{"compound": "TlBr2I", "space_group": "C2/m", "system": "Se substituting for Br, 1 in 16", "method": "MGGAC", "total magnetic moment per cell [μ_B]": 1.008, "largest single-site spin moment (m_max) [μ_B]": 0.405}
{"compound": "B6C", "space_group": "R-3m", "system": "Zn substituting for B (next to 1 C), 1 in 48", "method": "DFT-HSE06", "D(E) averaged from about 0.4 eV below to about 0.4 eV above E_F [states/eV per atom]": 0.073}
{"compound": "Mg2Ag2Ga2Se5I", "space_group": "No. 8", "system": "middle impurity pair", "method": "r²SCAN+SOC", "remark": "doubtful: it includes the strain energy of another functional's geometry", "pair interaction energy E_int (negative values indicate attraction) [eV]": -0.377}
{"compound": "LaNi2Al3", "space_group": "No. 191", "system": "Y_La, 1 out of 9", "method": "DFT-PBEsol", "D(E) averaged from about 0.4 eV below to about 0.4 eV above E_F [states/eV per atom]": 0.635}
{"compound": "MgNi5", "system": "(010) slab, thickness of about 11 Å, with substitution of the outermost Ni by Pt", "method": "DFT-r2SCAN", "D(E) averaged from about 0.2 eV below to about 0.2 eV above E_F [states/eV per atom]": 0.750, "electron spin polarization in an energy window around E_F [%]": -49.82, "largest single-site spin moment (m_max) [μ_B]": 0.682}
{"compound": "Ba2Ga3Al4Ge", "space_group": "No. 115", "method": "DFT (LDA)", "D(E) averaged from about 0.4 eV below to about 0.4 eV above E_F [states/eV per atom]": 0.281}
{"compound": "AuAg5Te8", "space_group": "No. 82", "system": "V_Ag⁰ (next to 4 Te), 28-atom simulation cell", "method": "DFT-r2SCAN", "calculated HOMO-LUMO energy gap ΔE_HL [eV]": 0.000}
{"compound": "Lu4Te3S2O2", "space_group": "No. 5", "method": "DFT-r2SCAN", "atomic volume [Å³/atom]": 24.4}
{"compound": "Sc2Pd2Ag", "space_group": "P4/mbm", "system": "neutral Sc vacancy, 30-atom cell", "method": "DFT-HSE06", "D(E) averaged from about 0.4 eV below to about 0.4 eV above E_F [states/eV per atom]": 0.447}
{"compound": "TaAl", "space_group": "No. 141", "system": "(1 0 1) surface plane, 10.7 Å thick layer", "method": "SCAN+rVV10", "D(E) averaged from about 0.2 eV below to about 0.2 eV above E_F [states/eV per atom]": 0.611}
{"compound": "SrV2P4O14", "space_group": "No. 2", "method": "PBE0", "calculated HOMO-LUMO energy gap ΔE_HL [eV]": 4.025, "largest single-site spin moment (m_max) [μ_B]": 1.651}
{"compound": "Sr3CaZn2", "space_group": "P4mm", "method": "DFT-PBEsol", "remark": "without LO-TO splitting", "highest Γ-point phonon frequency [1/cm]": 152}
{"compound": "Nb2MoZn", "space_group": "No. 123", "method": "DFT-r2SCAN", "D(E) averaged from about 0.4 eV below to about 0.4 eV above E_F [states/eV per atom]": 0.530}
{"compound": "AlSnS2", "space_group": "No. 140", "system": "(1 0 0) surface plane, 7.8 Å thick layer", "method": "DFT-r2SCAN", "average nearest-neighbour interatomic distance [angstrom]": 2.405, "film thickness (nucleus to nucleus) [angstrom]": 5.841, "minimum atomic pair distance r_min [angstrom]": 2.282}
{"compound": "MoPt3Ni3", "space_group": "P63/m", "system": "(0001) surface, 10.7 Å film", "method": "HSE12s", "calculated E_g [eV]": 0.00}
{"compound": "La2RuSi", "space_group": "R3m", "system": "neutral Ru vacancy, 28-atom cell, from the pure elements", "method": "DFT-HSE06", "remark": "doubtful: it includes the strain energy of another functional's geometry", "formation energy E_f [eV]": 1.81}